Computed values

crystal	system	method	remark	quadrupole coupling C_Q of ⁶⁷Zn [MHz]
InGaZnO₄ quenched into the amorphous state at 3 K ps⁻¹	Zn atom (bonded to 4 O; 3.46 Å from the defect) at interstitial H (charge -1; as H on metal; nearest metals Ga at 1.8 Å, In at 1.9 Å, Ga at 2.6 Å, In at 2.8 Å and Zn at 3.5 Å)	LAK on r²SCAN geometries	such values missed their lab check; a learned potential made the glass; usually not the lowest form at this charge; includes a lasting rearrangement of the glass	-17.5
a-InZnO (In:Zn = 1:1)	Zn atom (bonded to 3 O; to 4 O without the defect; 1.97 Å from the defect) at an O vacancy with one H 2.3 Å away (charge -1; as H on metal; the missing O was bonded to 1 In and 3 Zn; the metals nearest to the vacant site are In at 1.9 Å, Zn at 2.0 Å, Zn at 2.2 Å, Zn at 2.2 Å and In at 3.0 Å)	HSE06 on r²SCAN geometries	such values missed their lab check; a learned potential made the glass; it may ionize in a larger cell; metals trap two of the electrons, and in HSE06 such forms are almost never as stable as charge +1	-13.3